Calculated properties

Calculations on a Si atom (bonded to 3 C and N) of intact adsorbed SiMe3(NMe2) on pristine (010) facet of Pnma NiSi (smallest lattice constant b) (adsorbed at an areal density of 0.89/nm²) with r²SCAN ΔSCF on r²SCAN+rVV10 geometries (remark: not checked against measurements; the thin slab distorts; the surface is metastable, as it has a lower form) yield an initial-state part of the Si 2p3/2 shift (relative to Si bonded to N and 3 C in gaseous SiMe3(NMe2), after adding the adsorbate-free surface's work function) of 2.33 eV.
With r²SCAN ΔSCF on r²SCAN+rVV10 geometries, we obtain for a Si atom (bonded to 3 C and Cl) of intact adsorbed SiMe3Cl on bare (0001)-oriented cobalt surface (adsorbed at an areal density of 1.19/nm²) (remark: not checked against measurements; at best metastable, as a reacted form is lower) an initial-state part of the Si 2p3/2 shift (relative to Si bonded to 3 C and Cl in gaseous SiMe3Cl, after adding the adsorbate-free surface's work function) of 1.23 eV.
With r²SCAN ΔSCF on r²SCAN+rVV10 geometries, we obtain for a Si atom (bonded to N and 3 C) of intact adsorbed SiMe3(NMe2) on bare Mo(110) (coverage 0.89 per nm²) (remark: not checked against measurements; at best metastable, as a reacted form is lower) an initial-state part of the Si 2p3/2 shift (relative to Si bonded to N and 3 C in gaseous SiMe3(NMe2), after adding the adsorbate-free surface's work function) of 2.10 eV.